DFT results

Formula; Space group; Case; Functional; Remark; Result
Cr5Ge3C; P63/mcm; -; r²SCAN; -; magnetic moment 0.79 μB/atom
germanium diselenide; P41212; -; PBEsol+D3(BJ); -; electron effective mass 0.61 m_e
CdIn2GeAs4; I-42m; -; MACE-MPA-0 (machine-learned potential); without LO-TO splitting; highest zone-center phonon 227 cm-1
ordered YSc0.5In0.5N2; Pmmm; on the lattice of Y2ScGaN4; GGA-PBEsol; -; hole mass (harmonic mean over directions) 0.344 m_e
SrNiSb2O6; R3; -; PET-OMat-S (machine-learned potential); -; "elastic constant C44 38.13 GPa; Poisson's ratio (Hill average) 0.283; longitudinal speed of sound in a polycrystal 4.358 km/s; transverse speed of sound in a polycrystal 2.396 km/s; elastic Debye temperature 323.3 K"
MnCoPt2Ni2; P2/m; -; GGA-PBEsol; -; formation energy -0.07 eV/atom
V2Al; Cmcm; -; DFT-LDA; doubtful: it includes the strain energy of another functional's geometry; energy relative to the I4/mmm structure 42.06 meV/atom
C4H3OsO4P; Cc; -; r²SCAN+D3(BJ); doubtful; hole mass (harmonic mean over directions) 7.380 m_e
Mn2IrCo2PdGa2; P-4m2; at 8 GPa; DFT-LDA; -; magnetic moment 1.10 μB/atom
Nb5Rh; C2/m; -; r²SCAN; -; volume 17.2 Å³/atom
V3WTi2C6; C2/m; on the lattice of Nb3WTi2C6; r²SCAN; -; density of states within about 0.4 eV of the Fermi level 0.487 states/eV per atom
SnGeSeTe; R3m; +2% uniaxial strain along [0001]; HSE; -; calculated band gap 0.30 eV